{"formula": "Mo(CH2CHCHCH2)3* dissociation into Mo(CH2CHCHCH2)2* and CH2CHCHCH2* on O-precovered Mo(110) (11.4 O/nm²)", "case": "1.75 nm² cell", "xc": "RPBE//rev-vdW-DF2", "remark": "the layer has a lower arrangement that the search missed; the barrier may be far too high, as the path may not begin at the reactant's lowest pose; the layer rearranges into a higher form than its reference, and a lower one may exist; any barrier to entering the layer is left out; only an estimate, as no saddle converged", "transition-state energy relative to the gas-phase reactant [eV]": 1.87}
{"formula": "Ta(CH3)3Cl2* → Ta(CH3)3Cl* + Cl* on the Al-terminated Al3Ta(110) surface with 5.0 C2H5/nm² preadsorbed", "case": "1.4 nm² cell", "xc": "RPBE//rev-vdW-DF2", "remark": "the barrier may be too high, as the path starts above the reactants' lowest state; the layer rearranges into a higher form than its reference, and a lower one may exist", "transition-state energy relative to the gas-phase reactant [eV]": 2.01}
{"formula": "dissociation of adsorbed CH3CH2OH into CH3CHOH* and H* on Ru(0001) carrying 0.6 p-cymene per nm²", "case": "1.59 nm² cell, cymene: p-cymene", "xc": "RPBE//rev-vdW-DF2", "remark": "any barrier to entering the layer is left out", "transition-state energy relative to the gas-phase reactant [eV]": 0.92}
{"formula": "CH3CH2I(ad) → C2H5(ad) + I(ad) on Cp/Ir(111) (Cp precoverage 1.9 × 10¹⁴ cm⁻²)", "case": "1.61 nm² cell", "xc": "rev-vdW-DF2", "remark": "this method missed its lab check on clean surfaces' barriers; the layer has a lower arrangement that the search missed; any barrier to entering the layer is left out; further bonds break past the saddle", "transition-state energy relative to the gas-phase reactant [eV]": -0.64}
{"formula": "SiH3N(CH3)2* → N(CH3)2* + SiH3* on Si-terminated CoSi2(111) with 1.8 PF3 nm⁻² preadsorbed", "case": "1.12 nm² cell", "xc": "optB88-vdW//rev-vdW-DF2", "remark": "the same calculation in rev-vdW-DF2 missed its lab check on clean surfaces' barriers; a lower path may have been missed; any barrier to entering the layer is left out", "transition-state energy relative to the gas-phase reactant [eV]": -0.52}
{"formula": "SiH4(ads) → SiH3(ads) + H(ads) on Me-amd-precovered (3.2 nm⁻²) Co/Si-terminated CoSi(100)", "case": "1.56 nm² cell, Me-amd: N,N'-dimethylacetamidinate", "xc": "RPBE//rev-vdW-DF2", "remark": "the layer has a lower arrangement that the search missed", "transition-state energy relative to the gas-phase reactant [eV]": 0.71}
{"formula": "reaction CO* → C* + O* on Si-terminated NiSi2(111) precovered with 7.8 CO per nm²", "case": "1.15 nm² cell", "xc": "RPBE//rev-vdW-DF2", "remark": "the layer has a lower arrangement that the search missed; the surface itself rearranges; the layer is metastable", "transition-state energy relative to the gas-phase reactant [eV]": 1.79, "ΔE_TS relative to the clean surface (gas-phase reference for both) [eV]": 0.02}
{"formula": "the reaction Rh(MeCp)(chd)* → Rh(chd)* + (MeCp)* on Rh(211) precovered with 7.9 NH per nm²", "case": "1.78 nm² cell, chd: 1,3-cyclohexadiene", "xc": "RPBE//rev-vdW-DF2", "remark": "getting through the layer probably has a higher barrier", "transition-state energy relative to the gas-phase reactant [eV]": 2.62}